Simulation summary

tetragonal CaGeTe$_{2}$ (No. 123) by DFT (PBEsol) => hole mass (harmonic mean over directions) 0.120 m_e, shear modulus (Hill average) 28.23 GPa, Young's modulus (Hill average) 70.65 GPa, elastic constant C11 86.64 GPa, elastic constant C12 43.53 GPa